Computed values

[transition-state theory on optB88-vdW//r2SCAN+rVV10] amorphous SiO2 with 4.1 OH per nm², reaction O-H* + AlMe2(OiPr) → O-AlMe2* + iPrOH (AlMe2(OiPr) = isopropoxodimethylaluminium) at a full inhibitor layer of acetic acid (bound by AcOH + OH* → C2H3O2* + H2O; 3.4 per nm²), 1.45 nm² cell, gas at 10 Pa (remark: not checked against measurements; one patch of a glass that a learned potential made; the slab has a lower form; with estimated vibrations): Arrhenius activation energy of the reaction from the adsorbed state (250 °C) = 0.93 eV, log10 of the rate constant of the reaction from the adsorbed state in s⁻¹ (250 °C) = 4.1, log10 of the reverse rate constant in s⁻¹ (250 °C) = 5.9, Arrhenius activation energy of desorption of the gaseous product (250 °C) = 0.45 eV, log10 of the rate constant of desorption of the gaseous product in s⁻¹ (250 °C) = 12.7, log10 of the reaction probability per collision (250 °C) = -2.5